Simulation summary

We ran MACE-MPA-0 (machine-learned potential) on BiInS2 (space group R-3m) (ε_biax = +2.4% in the (0001) plane) and found that its mean atomic volume is 27.1 Å^3/atom.
When Fe7CaO12 (space group Im-3) (in the unit cell of CaZn7O12) is calculated with GGA-PBEsol, the magnetization M is 1.11 Bohr magnetons per atom.
We ran r²SCAN+D3(BJ) on rhombohedral Bi2Se3 (+1.5% uniaxial strain parallel to [1-100]) and found that its strain energy is 1.304 meV atom⁻¹ and its axial stress under uniaxial loading (tensile positive) is 0.978 GPa.
When α-KrF2 (at 0.5 GPa) is calculated with HSE06+D3, the theoretical smallest valence-to-conduction band gap at the same k-point is 5.515 eV.
We ran HSE on Al7PSb6 (space group I-4m2) (+0.5% uniaxial strain parallel to [100]) and found that its theoretical bandgap is 1.42 eV.
We ran r²SCAN on TiZrCN (space group R3m) (-1.6% uniaxial strain along [1-100]) and found that its a-axis length is 3.134 Å, its c-axis lattice parameter is 15.56 Å, its mass per unit volume is 6.156 g cm⁻³, its average distance from each atom to its closest neighbor is 2.192 Å, its min. C–1NN distance is 2.158 Å and its maximum first-shell bond length around carbon is 2.284 Å.
When Cd2Hg4SeTe5 (space group Cm) (in the unit cell of Hg4Zn2SeTe5) is calculated with r²SCAN, the average distance from each atom to its closest neighbor is 2.724 Å and the mean distance d_avg of the 4 nearest atoms from the Cd site is 2.743 Å.
We ran GGA-PBEsol on ordered IrRhZnAl0.75In0.25 (space group P-42m) (remark: doubtful) and found that its D(E) averaged from about 0.4 eV below to about 0.4 eV above E_F is 0.329 states/eV per atom.